First-principles data

Calculations on epsilon-Ag3Sn [Pmmn] (+1.5% uniaxial strain along [010]) with PBEsol yield an average DOS within approximately ±0.2 eV of the Fermi level of 0.255 states/eV per atom, a total energy per atom referenced to zero strain of 1.137 meV atom⁻¹ and a uniaxial stress σ (positive in tension) of 1.138 GPa.
With r2SCAN+SOC, we obtain for Pt2CuAu [I4/mmm] a ΔEf of 0.0 eV atom⁻¹.
With r2SCAN+SOC, we obtain for Ag5Sn [C2] (ε_biax = -1% in the (100) plane) a calculated bandgap of 0.0 eV.
With PBEsol, we obtain for YScSb2O8 [I-4m2] an elastic-constant Debye temperature TD of 419.3 K.
With PBEsol, we obtain for Ta4Nb4MnFe [Cmmm] (remark: doubtful: it relaxed to a cell whose proportions differ from the given one's by over 8%) a V/N of 16 Å³ per atom.
With r2SCAN+D3(BJ), we obtain for SbSCl [C2/m] (remark: without LO-TO splitting) a highest Γ-point phonon frequency of 325 cm⁻¹.
Calculations on Sr2AuP [Fm-3m] with HSE06 yield a calculated lowest direct band-gap energy E_dir of 1.308 eV.
Calculations on YFeO3 [R-3c] with HSE06 yield a largest on-site spin moment of 4.187 Bohr magnetons.